We ran r²SCAN+U on the (111) surface of KTl2MoF6 (Fm-3m) (remark: perhaps lowered by a distortion) and found that its surface formation energy is 0.3 J m⁻². When barium hexaboride (1 0 0) (Pm-3m) is calculated with DFT-r2SCAN, the surface formation energy is 2.5 J m⁻². We ran DFT-r2SCAN on the (211) surface of CdAs2 (I4122) (remark: may be polar) and found that its surface formation energy is 0.6 J m⁻². We ran DFT-r2SCAN on cubic antiperovskite Ca3SbN (1 1 0) and found that its surface formation energy is 1.0 J m⁻². When ZrSn4O10 (0 1 2) (P-1) is calculated with DFT-r2SCAN, the surface formation energy is 1.4 J m⁻². We ran DFT-r2SCAN on V2WO8 (2 0 1) (Cm) (remark: may be polar) and found that its surface formation energy is 0.6 J m⁻². When ScHf (21-30) (P-6m2) is calculated with DFT-r2SCAN, the surface formation energy is 1.7 J m⁻². When AgInSiS4 (1 0 1) (I-4) is calculated with r²SCAN+rVV10 (remark: may be polar), the surface formation energy is 0.6 J m⁻².